CO2 (P42/mnm) by r²SCAN+D3(BJ) -> arithmetic mean of the Voigt and Reuss shear moduli 5.21 GPa, Young's modulus E in the Hill approximation 13.43 GPa, elastic stiffness constant C11 11.55 GPa, elastic stiffness constant C12 8.82 GPa, elastic stiffness constant C13 9.74 GPa [experimental value: CO2 (solid, Pa-3): Young's modulus 13.12 GPa (80 K)]
HfPt8 (I4/mmm) by GFN1-xTB (tight binding) -> arithmetic mean of the Voigt and Reuss shear moduli 18.94 GPa, Young's modulus E in the Hill approximation 54.54 GPa, elastic stiffness constant C11 197.6 GPa, elastic stiffness constant C12 127.6 GPa, elastic stiffness constant C13 136.5 GPa, elastic stiffness constant C33 171.8 GPa